Simulation summary

crystal & method & remark & d_TS(C-H), breaking bond [angstrom] & length of the forming H-O bond in the transition state [angstrom] & rigid-slab imaginary frequency at the first-order saddle point, given as a positive number [cm⁻¹] & Bader charge on the adsorbate in the transition state (net) [e] & zero-point energy correction to the forward activation energy [eV] \\
\hline
reaction CCHCCHO* + O* → CCHCCO* + OH* on the Ru(10-15) surface & rev-vdW-DF2 & a much lower path may exist & 1.42 & 1.29 & 1431 & -1.69 & -0.17 \\